DFT results

free-standing rock-salt (Fm-3m) GaN(110) slab with 3 cation layers, clean slab by r2SCAN+rVV10 (remark: not checked against measurements) => surface stress σ$_{s}$ parallel to the 2.98 Å side of the cell (+ tensile, − compressive) -2.04 N/m, transverse surface stress (90° to the 2.98 Å cell axis, tensile > 0) 7.18 N/m, absolute value of the shear surface stress τ$_{xy}$ with x parallel to the 2.98 Å lattice vector 0.06 N/m